With r²SCAN, we obtain for a (010)-oriented IrPtGe2 surface (P2_1/m) (7.4 Å film) an avg. NN distance rNN of 2.438 Å, a film thickness t from the outermost nuclear positions of 5.869 Å and a minimum nearest-neighbour distance of 2.386 Å.
Calculations on a (010)-oriented SnTiO3 surface (P2_1/m) (7.5 Å film) with HSE yield an avg. NN distance rNN of 1.855 Å, a film thickness t from the outermost nuclear positions of 5.903 Å and a minimum nearest-neighbour distance of 1.763 Å.